First-principles data

crystal	system	functional	remark	result
amorphous In-Ga-Zn oxide (In:Ga:Zn = 3:1:2)	O atom (bonded to 3 In and 1 Zn; 2.86 Å from the defect) at an O vacancy (charge 0; the missing O was bonded to 2 In and 2 Zn; nearest metals Zn at 1.7 Å, In at 2.0 Å, Zn at 2.3 Å, In at 2.5 Å and In at 3.2 Å)	LAK on r2SCAN geometries	such values missed their lab check; a learned potential made the glass; it may ionize in a larger cell	quadrupole coupling C_Q of ¹⁷O -1.56 MHz
Pt(MeCp)Me3 adsorbed on amorphous Al2O3 with 7.2 F per nm²	adsorbed as the whole molecule, 0.90 per square nanometre	r2SCAN+rVV10	one small patch, and a learned potential made the glass; the surface is metastable, as it has a lower form	deformation energy of the surface 0.52 eV; deformation energy of the adsorbate 0.20 eV; interaction energy of the deformed adsorbate and surface -1.87 eV; nonlocal dispersion term of the adsorption energy -0.46 eV